Computed values

## orthorhombic niobium molybdenum rhenium telluride NbMo2ReTe8 in No. 25, As(Te) center (site 4 of 4), 1 in 32
PET-OMAD-S (machine-learned potential) results
remark: doubtful: it includes the strain energy of another functional's geometry
substitution energy: 0.47 eV

## BeAgVO4 in I-4, neutral Be interstitial, 35-atom cell
GGA-PBEsol results
net spin magnetisation per cell: 2 Bohr magnetons
maximum atom-resolved spin moment: 0.715 Bohr magnetons

## rhombohedral Sc4IrCu2Zn intermetallic in No. 166, (10-10) surface, 6.6 Å film
MACE-MPA-0 (machine-learned potential) results
surface energy σ: 1.42 J/m2

## rhombohedral Ga6N5P in No. 146, neutral P(Ga) center (site 4 of 4), 24-atom cell
r²SCAN results
average outward displacement of the defect's nearest neighbors: 0.086 Å
largest displacement magnitude among host-lattice atoms: 0.690 Å

## rhombohedral Bi2AsTe in No. 166, (10-10) surface, 7.8 Å film
r²SCAN results
⟨d_NN⟩: 2.880 Å
distance between the top and bottom atomic planes of the slab: 6.803 Å
minimum distance between any two atoms: 2.779 Å

## rhombohedral GaAlBi2 intermetallic in No. 160, (11-20) surface, 11.2 Å film
rev-vdW-DF2 results
electron affinity: 4.28 eV

## tetragonal Zn4Sr2GeSi3 in No. 115, neutral H(i) center, 30-atom cell
BEEF-vdW results
density of electronic states g(E) within roughly 0.4 eV on either side of the Fermi level: 0.194 states/eV per atom

## monoclinic Pt4CuGa intermetallic in No. 12, (100) surface, 5.5 Å film
HSE06 results
density of electronic states g(E) within roughly 0.2 eV on either side of the Fermi level: 0.389 states/eV per atom

## tetragonal strontium lanthanum aluminum oxide SrLa2AlO in No. 123, neutral La(i) center, 30-atom cell, from the pure elements
PET-OMAD-S (machine-learned potential) results
formation enthalpy: 1.10 eV

## barium strontium gallium silicide BaSr2Ga2Si2, (010) surface slab, about 12 Å thick (on the ordered crystal's own axes)
rev-vdW-DF2 results
work function: 3.49 eV

## orthorhombic strontium rhodium bismuth antimonide Sr2Rh4BiSb3 in No. 21, neutral V(Rh) center (site 2 of 3), 30-atom cell
r2SCAN+SOC results
density of electronic states g(E) within roughly 0.4 eV on either side of the Fermi level: 0.629 states/eV per atom

## CaRuPd2Ga4 in R-3m, Hf substituting for Ca, 1 in 4
r²SCAN results
density of electronic states g(E) within roughly 0.4 eV on either side of the Fermi level: 0.373 states/eV per atom

## trigonal RuCu3Al6 intermetallic in No. 156, Sn(Al) center (site 3 of 6), 1 in 24
r²SCAN results
cell length a: 4.140 Å
length of lattice vector c: 10.11 Å
average nearest-neighbor distance at the 11-coordinate dopant site: 2.807 Å
relative change in volume per atom: 1.004 %

## monoclinic SnMg4TeSe4 in No. 8
GGA-PBEsol results
remark: doubtful
electron effective mass m*: 0.94 m0

## monoclinic Pt4Pd3Ni intermetallic in No. 12, neutral Pd(Pt) center (next to 1 Ni, 7 Pd and 4 Pt), 32-atom cell
GGA-PBEsol results
density of electronic states g(E) within roughly 0.4 eV on either side of the Fermi level: 1.536 states/eV per atom
spin polarization ratio near the Fermi energy: -16.43 %
net spin magnetisation per cell: 6.915 Bohr magnetons
maximum atom-resolved spin moment: 0.774 Bohr magnetons

## rhombohedral Mg2Ga intermetallic in No. 155, neutral V(Mg) center (next to 4 Ga and 8 Mg), 24-atom cell, Ga-rich
GGA-PBEsol results
formation enthalpy: 0.64 eV

## tetragonal ZrNbGa intermetallic in No. 139, (100) surface, 7.6 Å film
HSE12s results
density of electronic states g(E) within roughly 0.2 eV on either side of the Fermi level: 0.794 states/eV per atom

## tetragonal CrFe2Ni5 intermetallic in No. 139
PBEsol+SOC results
remark: doubtful
density of electronic states g(E) within roughly 0.4 eV on either side of the Fermi level: 1.007 states/eV per atom
maximum atom-resolved spin moment: 2.544 Bohr magnetons
max. abs. orbital moment on a single atom: 0.058 Bohr magnetons

## monoclinic Zn6Hg2SeS7 in No. 8, close pair
DD-r2SCANH results
calculated width of the largest electronic gap close to E_F: 2.297 eV
calculated gap between the highest occupied and lowest unoccupied levels: 2.297 eV

## Ca2MnI6 in R-3
HSE06 results
net magnetization: 0.56 μ_B/atom

## orthorhombic hafnium gallium nitride Hf3GaN in No. 63, neutral V(N) center, 30-atom cell
r2SCAN+SOC results
density of electronic states g(E) within roughly 0.4 eV on either side of the Fermi level: 0.535 states/eV per atom

## tetragonal strontium lanthanum ruthenium germanide SrLaRu2Ge2 in No. 99, neutral V(Sr) center, 24-atom cell, from the pure elements
LDA results
remark: doubtful: it includes the strain energy of another functional's geometry
formation enthalpy: 2.48 eV

## monoclinic Au3InGaSn intermetallic in No. 11
OFR2 results
density of electronic states g(E) within roughly 0.4 eV on either side of the Fermi level: 0.344 states/eV per atom

## monoclinic tantalum tin oxide Ta2SnO6 in No. 12, (110) surface, 14.1 Å film
r²SCAN results
electron affinity: 2.78 eV

## rhombohedral RuNi2Cu intermetallic in No. 160, (11-20) surface, 7.7 Å film
PET-OMat-S (machine-learned potential) results
surface energy σ: 2.19 J/m2

## tetragonal Ti3CrRu4 intermetallic in No. 123
GGA-PBEsol results
cell length a: 3.030 Å
length of lattice vector c: 12.03 Å

## orthorhombic SrLaAg10 intermetallic in No. 47, neutral La(i) center, 24-atom cell
HISS results
density of electronic states g(E) within roughly 0.4 eV on either side of the Fermi level: 0.463 states/eV per atom

## ScGa3Al2P6 in C222
TASK results
hole effective mass m_h* harmonically averaged over directions: 0.578 m0

## triclinic niobium vanadium oxide NbV3O10 in No. 1
r²SCAN results
remark: doubtful: the cell and its end members may not have kept one structure
enthalpy of mixing ΔH_mix from the C2/m end members Nb2O5 and V2O5: 20.86 meV per atom

## monoclinic tantalum titanium vanadium oxide Ta4TiVO12 in No. 8
HSE06 results
net magnetization: 0.28 μ_B/atom

## orthorhombic rubidium potassium manganese chloride RbKMn2Cl6 in No. 65
LDA results
maximum atom-resolved spin moment: 4.436 Bohr magnetons

## AgInBi in Immm, (100) surface, 6.2 Å film
r²SCAN results
surface energy σ: 0.55 J/m2